* La2SbN [P4/nmm]: r2SCAN+rVV10 imaginary part of the interband dielectric function at 0.5 eV 5.1, imaginary part of the interband dielectric function at 0.75 eV 4.8, imaginary part of the interband dielectric function at 1 eV 4.1, imaginary part of the interband dielectric function at 1.25 eV 4.4, imaginary part of the interband dielectric function at 1.5 eV 5.2, imaginary part of the interband dielectric function at 2 eV 6.7